Simulation summary

HSE06 on r2SCAN geometries predicts that a Zn atom (bonded to 4 O; 3.39 Å from the defect) at an O vacancy with one H 3.6 Å away (charge -1; as H on metal; the missing O was bonded to 1 In and 3 Zn; the metals nearest to the vacant site are In at 2.0 Å, Zn at 2.1 Å, In at 2.4 Å, In at 2.6 Å and Zn at 3.1 Å) in amorphous In-Zn-O with In:Zn = 1:1 (remark: such values missed their lab check; a learned potential made the glass; it may ionize in a larger cell; metals trap two of the electrons, and in HSE06 such forms are almost never as stable as charge +1) has a ⁶⁷Zn quadrupolar coupling constant C_Q of -26.7 MHz.
PBEsol ΔSCF on r2SCAN+rVV10 geometries predicts that a surface Hf atom (bonded to 7 O; 2.0 Å below the adsorbate-free surface's top heavy atom) beside intact adsorbed Hf(NEtMe)4 on hydroxylated m-HfO₂(1̄11) surface with terminal OH, bridging OH and H₂O coverages of 2.3, 2.3 and 2.3 nm⁻² (adsorption density 0.76 nm⁻²) (remark: its lab check passed, but had no case like this; its calibration, in a metal, may not carry over; at best metastable, as a reacted form is lower; a bond of the surface opens; less sure for a transition metal in a compound) has a BE(Hf 4f7/2) relative to E_vac of the surface prior to adsorption (single-line experimental calibration) of 20.71 eV.
rev-vdW-DF2 gives solid Ti2(dmap)2(OiPr)6 (hypothetical molecular crystal built by substitution in the Zr analogue's structure, P1̄, 2 f.u. in the primitive cell, crystallographic disorder replaced by an ordered arrangement) a volumetric mass density of 1.227 g/cc.
PBE0-D3(BJ)/SMD//B3LYP-D4 gives Si–O bond scission in SiF₃-OSiH₃, a molecular model of SiO₂, via acidic hydrolysis with H₃O⁺ in water (with 4 extra explicit water molecules and 1 M etchant, via an associative route) (remark: this method missed its lab check; probably too high, as the hydronium must stay beside the bond) a ΔG of the product complex vs. separated reactants (25 °C) of 41.8 kJ/mol.
HSE06-D3(BJ)//r2SCAN+rVV10 predicts that the etch step SF6(g) → 2 F (each on 1 Si) + SF4 (near the surface, with no covalent bond to it), with the surface's Si-Si parted (SF6 breaking its S-F bond) on bare Si(111)-(2×2) with adatoms and rest atoms (1.54 nm² slab cell) (remark: not checked against measurements) has an adsorption energy before reaction (negative if bound) of -0.27 eV and a ΔE from the separated reactants to the product of -4.25 eV.
LAK ΔSCF on r2SCAN geometries predicts that an O atom (of a hydroxyl; neighbours Zn at 2.06 Å (which has 4 O), Zn at 2.31 Å (5 O), In at 2.42 Å (6 O); H at 0.971 Å; 0.97 Å from the defect) at an O vacancy holding two H (charge +2; as one H on metal and a hydroxyl; the missing O was bonded to 4 Zn; nearest metals Zn at 1.9 Å, Zn at 1.9 Å, Zn at 2.0 Å, Zn at 2.0 Å and Ga at 3.6 Å) in amorphous multicomponent oxide with In, Ga and Zn cations in a mole ratio of 5:1:6 (remark: a learned potential made the glass; without the cell's charged background, about 0.2 eV higher per unit of positive charge) has a ΔBE(O 1s) relative to the O mean in the defect-free film of 1.64 eV.
r2SCAN-D4/SMD//B3LYP-D4 gives the aqueous GeH₂(SiH₃)-SiH₃ + F⁻ reaction (Ge–Si cleavage, SiGe cluster model) (1 additional explicit water molecule(s), etchant 1 mol/L, direct mechanism without adduct) (remark: this method missed its lab check; with so few waters the barrier may be far off; ωB97M-V's barriers for Ge and SiGe are far above those from measured etch rates) a ΔG‡ at 25 °C (maximum rise in G from the reactants or any prior minimum) of 130.4 kJ/mol and a common logarithm of the transition-state theory (TST) rate per bond per second in 1 molar etchant at 25 °C of -10.1.
ωB97M-V/SMD//B3LYP-D4 predicts that the oxidative reaction of H₂O₂ with the Ge–H bond of Ge(SiH₃)₂(OH)–H (a molecular model of SiGe) in aqueous medium (microsolvated by 3 additional H2O, c(etchant) = 1 mol/L, oxidation in multiple steps) (remark: this method missed its lab check) has an electronic energy of the entrance-channel complex relative to the separated-reactant asymptote of -34.1 kJ/mol, an electronic energy of TS1 (Ge–O bond formation and 3 H transfers) relative to the separated reactants of 54.8 kJ/mol, an electronic energy of INT (adduct) relative to infinitely separated reactants of 42.2 kJ/mol and an electronic energy of the product complex relative to the isolated reactants of -423.2 kJ/mol.
r2SCAN+rVV10 gives the reaction Nb-O + NH3 → Nb-NH2 + H-O of one molecule with one Nb-O bond in amorphous phase of Nb₂O₅ (one representative site, d(Nb–O) = 2.05 Å, ∠Nb–O–Nb = 110°, attacked Nb bound to 7 O, leaving O to 2 Nb) (remark: not checked against measurements; a learned potential made the glass; other bonds change too; the search is unsure in glasses with a metal) an insertion energy of the intact molecule from the gas phase to a site beside the bond in the empty glass of -0.72 eV.
PBEsol predicts that the band of the symmetric Co-C stretch of CH bonded to two C and Co (one mode per cell) at the reacting site after the step CoCp(CO)2 → Co(C5H5)(CO)* + CO* on bare Ru(0001) (1.0 nm² cell) (remark: the product may have lower forms) has a mean length of the bonds involved in the stretch of 2.051 angstrom.
rev-vdW-DF2 predicts that the band of the O-H stretch of weakly hydrogen-bonded OH bonded to two Al (one mode per cell) at the reacting site after the step O-H* + SiPh(OMe)3 → O-SiPh(OMe)2* + MeOH on hydroxylated α-Al2O3(0001), with 15.3 bridging OH per nm² (1.4 nm² cell) (remark: such values missed their lab check in r2SCAN+rVV10; the product may have lower forms) has a wave number (harmonic) of 3658 cm⁻¹.
HSE06 gives a Ge substitutional adjacent to an interstitial H atom in diamond (C) (overall spin moment 0 μB when the defect charge is +1, 1 μB when it is 0) (remark: it has rearranged away from the named sites; the pair isn't bound at some charges; such values missed their lab check) a FWHM at 0 K of the luminescence from electron capture by a centre of charge +1 of 0.66 eV and a free-to-bound emission linewidth at 0 K (hole capture in charge state 0) of 0.18 eV.
harmonic transition-state theory on RPBE//rev-vdW-DF2 predicts that the reaction Ti(N(CH3)2)3(Cp)* → Ti(N(CH3)2)3* + (Cp)* on N/Ti-terminated TiN(100) (remark: the saddle is mainly another motion than the bond's breaking) has a 300 °C reverse rate constant per site at unit coverages, log10(k/s⁻¹) of -5.4 and a base-10 logarithm of the reactive sticking coefficient at 300 °C of -28.9.
optB88-vdW on rev-vdW-DF2 geometries predicts that an ordered monolayer of the thiol C8H18S (R-SH → RS* + ½ H2, R = octyl) on bare TiC(100) surface (molecular coverage 5.36 nm⁻², 1 per periodic cell) (remark: this kind of calculation missed its lab check; such changes were mostly too negative; noisy by about 0.05 eV) has a Φ_coated − Φ_uncoated of -2.11 eV.
G0W0@ωB97X-D3(BJ)//ωB97X-D3(BJ) predicts that gaseous S2F10 (name: disulfur decafluoride) has a negative of the energy of occupied level 1 relative to vacuum, counted from the highest, degenerate levels grouped of 13.5 eV, a negative of the energy of occupied level 2 relative to vacuum, counted from the highest, degenerate levels grouped of 15.7 eV, a negative of the energy of occupied level 3 relative to vacuum, counted from the highest, degenerate levels grouped of 16.4 eV, a negative of the energy of occupied level 4 relative to vacuum, counted from the highest, degenerate levels grouped of 16.9 eV, a negative of the energy of occupied level 5 relative to vacuum, counted from the highest, degenerate levels grouped of 18.0 eV and a negative of the energy of occupied level 6 relative to vacuum, counted from the highest, degenerate levels grouped of 18.4 eV.
RPBE on r2SCAN geometries gives Co diffusion via vacancies in NiSi₂ [Fm3̄m] (Ni-substitutional, in a pair with V_Ni, rich limits at Δμi = 0 or zero vacancy formation energy, whichever is reached first, without other compounds) (remark: the same calculation in r2SCAN missed its lab check; an upper bound; diffusion in real samples may be far faster) a diffusion activation energy at the equilibrium vacancy concentration under Ni-rich conditions of 5.67 eV and a diffusion activation energy at the equilibrium vacancy concentration under Si-rich conditions of 4.73 eV.